Formula & Symmetry & System & Method & Remark & Result & measured \\
\hline
Ge$_{2}$SeTe & Pm, #6 & - & rev-vdW-DF2 & - & energy at which optical absorption first reaches 10 per micrometre 0.882 eV; optical reflectivity at a wavelength of 589 nm 52.76 %; refractive index at 589 nm 5.141; 589 nm extinction coefficient 2.413; refractive index at 193 nm 0.965; 193 nm extinction coefficient 1.916 & - \\
Ga$_{2}$VPO$_{8}$ & P$\bar{4}$, #81 & (2+2) SL & r2SCAN & - & energy at which optical absorption first reaches 10 per micrometre 4.160 eV; optical reflectivity at a wavelength of 589 nm 7.411 %; refractive index at 589 nm 1.748; 589 nm extinction coefficient 0.000; refractive index at 193 nm 1.677; 193 nm extinction coefficient 0.612 & - \\
LiNbO3-type ZnGeO3 & R3c & - & PBEsol+D3 & - & energy at which optical absorption first reaches 10 per micrometre 3.659 eV; optical reflectivity at a wavelength of 589 nm 15.54 %; refractive index at 589 nm 2.301; 589 nm extinction coefficient 0.018; refractive index at 193 nm 2.277; 193 nm extinction coefficient 0.715 & - \\
Sc2InAlN4 & Pm & - & GAM & - & energy at which optical absorption first reaches 10 per micrometre 3.296 eV; optical reflectivity at a wavelength of 589 nm 22.74 %; refractive index at 589 nm 2.823; 589 nm extinction coefficient 0.011; refractive index at 193 nm 1.828; 193 nm extinction coefficient 1.907 & - \\
SbNbO$_{4}$ & Cmc2$_{1}$, #36 & - & MS0 & - & energy at which optical absorption first reaches 10 per micrometre 3.142 eV; optical reflectivity at a wavelength of 589 nm 19.11 %; refractive index at 589 nm 2.553; 589 nm extinction coefficient 0.000; refractive index at 193 nm 1.857; 193 nm extinction coefficient 1.679 & SbNbO4 (stibiocolumbite, Pna21): refractive index 2.42 (at 589 nm, least principal value) \\
CaBi$_{2}$O$_{4}$ & C2/m, #12 & - & PBEsol & - & energy at which optical absorption first reaches 10 per micrometre 3.338 eV; optical reflectivity at a wavelength of 589 nm 19.45 %; refractive index at 589 nm 2.578; 589 nm extinction coefficient 0.008; refractive index at 193 nm 2.272; 193 nm extinction coefficient 1.654 & - \\
scandium mononitride (ScN) & P4$_{2}$/mnm, #136 & - & PBEsol & - & energy at which optical absorption first reaches 10 per micrometre 3.054 eV; optical reflectivity at a wavelength of 589 nm 23.32 %; refractive index at 589 nm 2.868; 589 nm extinction coefficient 0.000; refractive index at 193 nm 2.198; 193 nm extinction coefficient 1.963 & ScN (Fm-3m): refractive index 2.46 \\
LaYAl2O6 & P4/mmm & 2 + 2 superlattice & PBEsol & - & energy at which optical absorption first reaches 10 per micrometre 4.639 eV; optical reflectivity at a wavelength of 589 nm 15.02 %; refractive index at 589 nm 2.265; 589 nm extinction coefficient 0.000; refractive index at 193 nm 2.587; 193 nm extinction coefficient 1.100 & - \\
elemental silicon (Si) & P4$_{3}$2$_{1}$2, #96 & - & HSE06 & - & energy at which optical absorption first reaches 10 per micrometre 2.396 eV; optical reflectivity at a wavelength of 589 nm 46.27 %; refractive index at 589 nm 5.253; 589 nm extinction coefficient 0.064; refractive index at 193 nm 1.109; 193 nm extinction coefficient 3.034 & Si (Fd-3m): refractive index 3.48 (at 1550 nm) \\
ordered Ag2SiTe0.5S0.5Se2 & Cm & 1 + 1 superlattice & HSE06 & - & energy at which optical absorption first reaches 10 per micrometre 2.773 eV; optical reflectivity at a wavelength of 589 nm 23.53 %; refractive index at 589 nm 2.883; 589 nm extinction coefficient 0.062; refractive index at 193 nm 2.143; 193 nm extinction coefficient 1.577 & - \\
Zn$_{2}$Cd$_{2}$SeTe$_{3}$ & R3m, #160 & (2+2) SL & r2SCAN & - & energy at which optical absorption first reaches 10 per micrometre 2.691 eV; optical reflectivity at a wavelength of 589 nm 25.52 %; refractive index at 589 nm 3.030; 589 nm extinction coefficient 0.179; refractive index at 193 nm 1.904; 193 nm extinction coefficient 2.160 & - \\
chalcopyrite CuGaS2 & I-42d & - & r2SCAN & - & energy at which optical absorption first reaches 10 per micrometre 2.455 eV; optical reflectivity at a wavelength of 589 nm 26.37 %; refractive index at 589 nm 3.096; 589 nm extinction coefficient 0.205; refractive index at 193 nm 2.448; 193 nm extinction coefficient 1.781 & refractive index 2.67 (chalcopyrite) \\
montroydite (HgO) & Pnma & - & r²SCAN+D3(BJ) & - & energy at which optical absorption first reaches 10 per micrometre 2.829 eV; optical reflectivity at a wavelength of 589 nm 21.77 %; refractive index at 589 nm 2.727; 589 nm extinction coefficient 0.229; refractive index at 193 nm 1.805; 193 nm extinction coefficient 1.060 & refractive index 2.37 (yellow) \\
MgZnC & P4/nmm & 3 + 3 superlattice & r2SCAN & - & energy at which optical absorption first reaches 10 per micrometre 2.329 eV; optical reflectivity at a wavelength of 589 nm 30.55 %; refractive index at 589 nm 3.439; 589 nm extinction coefficient 0.317; refractive index at 193 nm 1.888; 193 nm extinction coefficient 2.386 & - \\
Al$_{2}$SeSBr$_{2}$ & Pm, #6 & - & GW (G0W0@HSE06) & - & energy at which optical absorption first reaches 10 per micrometre 6.364 eV; optical reflectivity at a wavelength of 589 nm 10.78 %; refractive index at 589 nm 1.978; 589 nm extinction coefficient 0.000; refractive index at 193 nm 2.711; 193 nm extinction coefficient 0.171 & - \\
yttrium disulfide (YS$_{2}$) & Immm, #71 & - & r2SCAN & - & energy at which optical absorption first reaches 10 per micrometre 3.458 eV; optical reflectivity at a wavelength of 589 nm 22.14 %; refractive index at 589 nm 2.778; 589 nm extinction coefficient 0.014; refractive index at 193 nm 2.066; 193 nm extinction coefficient 1.794 & - \\
Tl2Ag2SeS & P4mm & 1 + 1 superlattice & WC & - & energy at which optical absorption first reaches 10 per micrometre 0.975 eV; optical reflectivity at a wavelength of 589 nm 39.80 %; refractive index at 589 nm 3.812; 589 nm extinction coefficient 1.474; refractive index at 193 nm 1.315; 193 nm extinction coefficient 2.095 & - \\
HfZrSn$_{2}$S$_{8}$ & P2/m, #10 & (1+1) SL & r²SCAN+D3(BJ) & - & energy at which optical absorption first reaches 10 per micrometre 2.005 eV; optical reflectivity at a wavelength of 589 nm 30.87 %; refractive index at 589 nm 3.390; 589 nm extinction coefficient 0.585; refractive index at 193 nm 2.588; 193 nm extinction coefficient 2.116 & - \\
tetragonal perovskite barium titanium oxide & - & - & r2SCAN & doubtful: two programs disagree under PBEsol & energy at which optical absorption first reaches 10 per micrometre 3.175 eV & - \\
cubic strontium titanium oxide & Pm$\bar{3}$m, #221 & - & r2SCAN & - & energy at which optical absorption first reaches 10 per micrometre 3.065 eV; refractive index at 589 nm 2.543; 589 nm extinction coefficient 0.000; refractive index at 193 nm 1.637 & refractive index 2.38 (cubic perovskite, at 633 nm, 298 K) \\
TiSnO$_{4}$ & Pca2$_{1}$, #29 & (2+2) SL & r²SCANh & - & energy at which optical absorption first reaches 10 per micrometre 4.367 eV; optical reflectivity at a wavelength of 589 nm 14.88 %; refractive index at 589 nm 2.256; 589 nm extinction coefficient 0.000; refractive index at 193 nm 1.978; 193 nm extinction coefficient 1.030 & - \\
HfZrSSe$_{3}$ & Pm, #6 & - & OFR2 & - & energy at which optical absorption first reaches 10 per micrometre 1.572 eV; optical reflectivity at a wavelength of 589 nm 48.51 %; refractive index at 589 nm 4.179; 589 nm extinction coefficient 2.376; refractive index at 193 nm 1.710; 193 nm extinction coefficient 1.937 & - \\
Cs$_{2}$LaScCd$_{2}$S$_{6}$ & Amm2, #38 & (2+2) SL & PBEsol & - & energy at which optical absorption first reaches 10 per micrometre 2.770 eV; optical reflectivity at a wavelength of 589 nm 21.77 %; refractive index at 589 nm 2.749; 589 nm extinction coefficient 0.001; refractive index at 193 nm 2.009; 193 nm extinction coefficient 1.592 & - \\
RbKCu2C4 & P-4m2 & 1 + 1 superlattice & r2SCAN & - & energy at which optical absorption first reaches 10 per micrometre 2.414 eV; optical reflectivity at a wavelength of 589 nm 18.36 %; refractive index at 589 nm 2.497; 589 nm extinction coefficient 0.062; refractive index at 193 nm 1.504; 193 nm extinction coefficient 0.455 & - \\